Simulation summary

Formula	Space group	System	Functional	Shortest distance between the two Ge atoms [Å]
In2Ga5GeP2Sb6	P1	close pair	r2SCAN	4.483